First-principles data

- Ti6CO2 [Pnnm, No. 58], (001) surface, film thickness 17.8 Å: DFT (r2SCAN) surface energy γ 2.04 J/m2
- CsScCdBr6 [P312], (11-20) surface, 10.5 Å film: hybrid DFT (HSE06) CBM depth below vacuum 3.42 eV
- WPt4 [I4/m], (110) surface, 8.8 Å film: hybrid DFT (HSE06) workfunction 4.98 eV
- K2OsO2Cl4 [I4/mmm, No. 139], tellurium replacing chlorine (Te_{Cl}), 1/16 substitution: r2SCAN+D3(BJ) M_tot per cell 1 μB, largest atomic spin magnetic moment 0.392 μB
- Sr-In-Bi compound Sr2In3Bi2 [C2/m, No. 12], (110) surface, film thickness 14.2 Å: N12 (remark: doubtful: it includes the strain energy of another functional's geometry) surface energy γ 0.42 J/m2
- potassium sodium thorium oxide K2Na2ThO4 [C2/m, No. 12]: rMS-RPBEl (remark: doubtful: it includes the strain energy of another functional's geometry) E_f -1.99 eV atom⁻¹
- ScOBr, sheet: HSEsol calculated largest Eg near the Fermi energy 4.699 eV, calculated ε(lowest unoccupied) − ε(highest occupied) 4.699 eV
- Ag4SSe [P4mm, No. 99], zinc replacing silver (Zn_{Ag}), 1/16 substitution: hybrid DFT (HSE06) calculated largest Eg near the Fermi energy 1.595 eV, calculated ε(lowest unoccupied) − ε(highest occupied) 0.000 eV
- Rb3NaBe2F8 [P-3m1], Li substituting for Be, 12.5% Li: hybrid DFT (HSE06) calculated largest Eg near the Fermi energy 6.005 eV, calculated ε(lowest unoccupied) − ε(highest occupied) 2.427 eV, M_tot per cell 1 μB, largest atomic spin magnetic moment 0.602 μB
- Hf-Pd-Cu compound HfPd2Cu [P4/mmm, No. 123], (110) surface, film thickness 7.1 Å: hybrid DFT (HSE06) calculated band-gap energy 0.00 eV
- Mg3Zr [P63/mmc], neutral Mg vacancy, 24-atom cell, Zr-rich: DFT (PBEsol) E_form 2.05 eV
- barium silver chromium telluride BaAgCrTe3 [P21/m, No. 11], (010) surface, film thickness 8.5 Å: vdW-DF2 (remark: doubtful: it includes the strain energy of another functional's geometry) surface energy γ 0.36 J/m2
- gadolinium aluminum silicide GdAl2Si2 [P-3m1, No. 164], neutral antisite silicon on the aluminum sublattice (Si_{Al}), 30-atom simulation cell: DFT (PBEsol) electronic DOS in a window of about ±0.4 eV centered on the Fermi energy 0.698 states/eV per atom, degree of spin polarisation around EF -53.58 %, M_tot per cell 41.95 μB, largest atomic spin magnetic moment 6.967 μB
- GeSb2Te4, neutral vacancy on the tellurium sublattice (V_{Te}) (next to 6 Sb) in a sheet, 28-atom supercell, referenced to the pure elements: DFT (r2SCAN) E_form 1.73 eV
- Sc-Pt-Cu compound ScPtCu [I4mm, No. 107], (100) surface, film thickness 8.4 Å: DFT (PBEsol) workfunction 3.87 eV
- silver gold copper fluoride AgAuCu2F12 [C2, No. 5]: DFT (r2SCAN) largest atomic spin magnetic moment 0.904 μB, mixing energy relative to AgCuF6 and AuCuF6 in the P312 structure -46.84 meV/atom